Computed values

## tetragonal YTi2TaO8 [I-4m2]
LDA results
volume: 12.1 Å³ per atom

## cubic Ni4AlGe3 [Im-3m]
PBEsol results
lowest optical phonon at the zone centre (negative if imaginary): 13.08 cm⁻¹

## trigonal SrMg5Bi4 [P-3m1]
PET-OMAD-S (machine-learned potential) results
remark: without LO-TO splitting
highest zone-center phonon: 222 cm⁻¹

## orthorhombic CaCuAg [Imma]
MACE-MPA-0 (machine-learned potential) results
volume: 20.3 Å³ per atom

## trigonal Al6N2PAs3 [P3m1]
PBEsol results
elastic constant C44: 35.06 GPa
Poisson's ratio (Hill average): 0.335
Vickers hardness (empirical estimate): 5.068 GPa
longitudinal speed of sound in a polycrystal: 6.273 km/s
transverse speed of sound in a polycrystal: 3.124 km/s
elastic Debye temperature: 398.7 K

## tetragonal YLuV2Se8 [I-4]
PBEsol results
remark: doubtful: the gap is so narrow that the bands may be crossed or inverted
theoretical smallest direct gap: 0.064 eV

## orthorhombic AgAlSTe [I212121]
LDA results
hole mass (harmonic mean over directions): 0.417 m_e

## orthorhombic Ti6Cu2RuZn3 [Cmmm]
PET-OMat-S (machine-learned potential) results
shear modulus (Hill average): 44.03 GPa
Young's modulus (Hill average): 118.3 GPa
highest zone-centre vibration of the computed cell: 268.4 cm⁻¹
energy of mixing from Ti2RuZn and Ti2CuZn in the P4/mmm structure: -7.341 meV/atom
Poisson's ratio (Hill average): 0.344
longitudinal speed of sound in a polycrystal: 5.322 km/s